| formula | case | method | remark | optical permittivity along a | optical permittivity along b | optical permittivity along c |
|---|---|---|---|---|---|---|
| boron-doped TiO₂ anatase with interstitial hydrogen (1 B in place of Ti and 1 H_int in 16 formula units) | minimum-energy configuration among those examined, symmetry P1, at zero applied stress, ideal anatase axes ordered a ≤ b | DFT-PBEsol | the same calculation in PBEsol on the r2SCAN+rVV10 structure missed its lab check | 6.59 | 6.44 | 5.95 |
| rock-salt MgO with 2 Al for Mg and 2 N for O in 16 formula units | lowest arrangement found, stress-free, space group Fmmm, pseudocubic axes a ≤ b ≤ c | DFT (LDA) | the same calculation in PBEsol on the r2SCAN+rVV10 structure missed its lab check | 3.36 | 3.36 | 3.33 |
| a (001) superlattice of anatase TiO2 and HfO2 | 2 and 1 cation planes in turn, stress-free, space group C2/c, the ideal anatase cell's axes a ≤ b | PBEsol on r2SCAN+rVV10 geometries | this method missed its lab check | 5.69 | 5.69 | 5.25 |
| TiO₂/SiO₂ superlattice (anatase structure, (100) orientation) | 3 and 1 cation planes in turn, stress-free, space group Pmma, the ideal anatase cell's axes | DFT-PBEsol | the same calculation in PBEsol on the r2SCAN+rVV10 structure missed its lab check | 5.93 | 6.12 | 5.63 |